Computed values

Q: What does DFT (r2SCAN) give for a neutral Cl vacancy (site 1 of 2) in Na2LiTlCl6 in R3 (40-atom cell, from the pure elements)?
A: The formation energy E_f is 2.00 eV.